Computed values

CaBi2SnO6 (R3), at 6 GPa by r2SCAN meta-GGA (remark: without LO-TO splitting) → highest zone-center phonon 656 cm⁻¹
tetragonal Ta2Nb (P4/nmm) by DFT (PBEsol) → formation energy 0.00 eV per atom
monoclinic Mg2Bi2S4IBr (Cm) by MS-B86bl → electron effective mass 0.43 electron masses
orthorhombic Cu2SiTe3 (Imm2) by MS2 → density of states within about 0.2 eV of the Fermi level 0.119 states/eV per atom